[TPSS] SnPbAs2 [R3m, No. 160]: electronic DOS in a window of about ±0.2 eV centered on the Fermi energy = 0.460 states/eV per atom, average v_F = 7.620 10⁵ m/s
[DFT-PBEsol] LaYAl2 [Fm-3m, No. 225]: electronic DOS in a window of about ±0.2 eV centered on the Fermi energy = 0.372 states/eV per atom, total energy with respect to the P4/mmm structure = 6.53 meV per atom
[optB88-vdW] Ca2NiN2 [C2/m, No. 12], +0.5% [010] uniaxial strain: electronic DOS in a window of about ±0.2 eV centered on the Fermi energy = 0.380 states/eV per atom
[hybrid DFT (HSE06)] RuNi2Al3 [P-3m1], -0.75% biaxial strain in the (11-20) plane: electronic DOS in a window of about ±0.2 eV centered on the Fermi energy = 0.344 states/eV per atom, total energy per atom referenced to zero strain = 1.515 meV per atom, ⟨σ_∥⟩ (tension positive) = -2.619 GPa
[r²SCAN+rVV10] WCu8 [I4/mmm, No. 139], at the lattice parameters of WNi8: electronic DOS in a window of about ±0.2 eV centered on the Fermi energy = 0.539 states/eV per atom
[DFT (LDA)] tungsten (W) [Im-3m, No. 229], -1% [110] uniaxial strain: electronic DOS in a window of about ±0.2 eV centered on the Fermi energy = 0.465 states/eV per atom, average v_F = 8.348 10⁵ m/s, total energy per atom referenced to zero strain = 2.011 meV per atom, tension-positive uniaxial stress = -4.017 GPa
[DFT-PBEsol] V2Cr3Ru [R-3m], on the lattice of Ta2Cr3Ru: electronic DOS in a window of about ±0.2 eV centered on the Fermi energy = 1.623 states/eV per atom, degree of spin polarisation around E_F = 14.01 %, largest single-site spin moment (m_max) = 0.451 μ_B
[DFT (LDA)] Fe4Co4PtNi [Amm2, No. 38], under an applied pressure of 15 GPa: electronic DOS in a window of about ±0.2 eV centered on the Fermi energy = 1.553 states/eV per atom, degree of spin polarisation around E_F = 20.36 %, largest single-site spin moment (m_max) = 2.318 μ_B
[r²SCAN-L] LiFeN [Pmn2_1, No. 31]: electronic DOS in a window of about ±0.2 eV centered on the Fermi energy = 0.337 states/eV per atom
[hybrid DFT (HSE06)] Ti4Ge2SnPb [P2/m, No. 10]: electronic DOS in a window of about ±0.2 eV centered on the Fermi energy = 0.330 states/eV per atom, Hill-averaged shear modulus G_H = 31.67 GPa, E_Hill = 86.13 GPa, Poisson's ratio (Hill) = 0.360, longitudinal sound velocity v_l (polycrystalline) = 4.512 km/s, transverse wave speed c_T in a polycrystalline solid = 2.112 km/s
[DFT-PBEsol] Ti4W5 [P-3m1, No. 164], -2% (10-10) biaxial strain: electronic DOS in a window of about ±0.2 eV centered on the Fermi energy = 1.254 states/eV per atom, total energy per atom referenced to zero strain = 11.10 meV per atom, ⟨σ_∥⟩ (tension positive) = -6.158 GPa
[PBEsol+SOC] NbRh [Pmma, No. 51]: electronic DOS in a window of about ±0.2 eV centered on the Fermi energy = 1.017 states/eV per atom